First-principles data

HSE gives Na2PdTe2 in Cmc21 a theoretical energy band gap of 1.1 eV.
r²SCAN gives La2Pd3ZnAl4 in P-4m2 a L* value of 80, a CIE a* of 0.00, a CIE b* of 6 and a chroma C* of 6.
r²SCAN gives PdRuLa2 in No. 123 a minimum La–Ru interatomic distance of 3.07 angstrom and a minimum La–Pd interatomic distance of 3.18 angstrom.
r²SCAN predicts that WBa3N4 in No. 61 has a bulk modulus K of 49 GPa.
r2SCAN+rVV10 gives UTbPb2S6 in No. 146 (remark: 4f levels left out) a formation energy relative to the convex hull of 50 meV per atom, a ρ of 6.25 g/cm³, a total mag. moment w/o 4f contribution of 0.00 μB per formula unit and a DFT+SOC formation energy of -1.328 eV atom⁻¹.
r²SCAN predicts that SnPdMg2 in No. 194 has an average volume per atom of 20 Å^3/atom.
r²SCAN gives the 119Sn Mössbauer spectrum of Y5Sn3Ge in P63/mcm a δ(Sn) relative to CaSnO3 or SnO2 of 1.83 mm/s, a tin quadrupole splitting Δ of -0.72 mm/s, a Sn-site Vzz of 8.47 ×10²¹ V/m² and a quadrupole asymmetry parameter for tin of 0.43.
r2SCAN+rVV10 predicts that RbLiPbCl6 in P312 has a normalized first moment of the occupied Cl 3p projected density of states about the VBM of -0.93 eV.
r²SCAN predicts that AlFeMnTa in No. 216 has a Ta magnetic moment of -0.57 μ_B, a Mn magnetic moment of 3.32 μ_B, a Fe magnetic moment of 2.54 μ_B and an Al magnetic moment of -0.04 μ_B.
r²SCAN gives La2Ag3ZnAl4 in P-4m2 a plasma frequency ωp of 4.59 eV, a √⟨v_F²⟩ of 5.85 ×10⁵ m/s, a bulk resistivity × electron mean free path of 14.7 ×10⁻¹⁶ Ω m², a smallest intraband plasma frequency of 3.75 eV, a ħω_p (max) of 4.95 eV and a figure of merit ρλ along the optimal transport axis of 12.7 ×10⁻¹⁶ Ω m².
r²SCAN predicts that NiLa2As2 in No. 194 has a single-crystal elastic constant C11 of 141 GPa, a single-crystal elastic constant C12 of 64.8 GPa, a single-crystal elastic constant C13 of 61.3 GPa, a single-crystal elastic constant C33 of 131 GPa and a single-crystal elastic constant C44 of 54.6 GPa.
r2SCAN+U predicts that CoFe3P4O16 in No. 6 has a formation energy per atom of -2.1 eV atom⁻¹.
r2SCAN+rVV10 shifted to the HSE06 gap gives Rb3BS3 in No. 14 a photon energy hν at the 1 per micron onset of direct absorption of 3.76 eV, a theoretical offset of the absorption onset above the band gap of 0.06 eV, a photon energy hν at the 10 per micron onset of direct absorption of 4.62 eV, a linear absorption coefficient (direct transitions, 589 nm) of 0.00 per μm and an ideal solar conversion efficiency of a 0.5 micron thick PV cell without phonon-assisted absorption of 0.3 %.
r²SCAN gives Al8Cr4Sm in No. 139 a shear modulus of 85.4 GPa, a modulus of elasticity of 198 GPa, a ν of 0.16, a ρ of 4.47 g/cm³, a bulk modulus B of 96.5 GPa and a universal anisotropy index A^U of 0.07.
r²SCAN gives Sn2AgSc in No. 123 a minimum Ag–Sn interatomic distance of 3.09 angstrom and a minimum Sc–Sn interatomic distance of 3.09 angstrom.
HSE predicts that Fe3Te4 in No. 148 has a theoretical energy band gap of 0.0 eV.
r²SCAN predicts that MoTbO4Br in No. 2 has a DOS effective mass md* of the conduction band of 1.6 m₀, a NC (300 K) of 5e+19 per cm³, a spacing of the two lowest CBs of 0.24 eV, a mh* of 1.2 m₀, a valence-band density-of-states effective mass of 5.4 m₀ and a Nv at 300 K of 3.2e+20 per cm³.
r²SCAN gives Pa2ThO6 in No. 164 an average volume per atom of 14 Å^3/atom.
r²SCAN predicts that Ni15Fe4V in No. 123 has a V-site Vzz of 0.61 ×10²¹ V/m², a quadrupole asymmetry parameter for vanadium of 0.00, an absolute value of eQV_zz/h at the vanadium nucleus of 0.768 MHz and a highest NQR transition frequency for V of 0.165 MHz.
r2SCAN+rVV10 gives CsAg2CuS2 in C2/m a minimum Cu–S interatomic distance of 2.14 angstrom, a minimum Ag–S interatomic distance of 2.39 angstrom and a minimum Cs–S interatomic distance of 3.56 angstrom.
HSE gives RbCuAlP2O8 in No. 14 a theoretical energy band gap of 4.2 eV.
r²SCAN predicts that SnRh2Ti2 in No. 127 has a formation energy per atom of -0.7 eV atom⁻¹.
r2SCAN+U gives CaNi2O3(O2) in Pmmn an average QTAIM charge of Ca of 1.63 e, an average QTAIM charge of Ni of 1.45 e and an average QTAIM charge of O of -0.90 e.
r²SCAN predicts that UKRbO4 in No. 107 has an absolute value of eQV_zz/h at the potassium nucleus of 1.11 MHz, a highest NQR transition frequency for K of 0.555 MHz, a U-site Vzz of 38.5 ×10²¹ V/m² and a quadrupole asymmetry parameter for uranium of 0.00.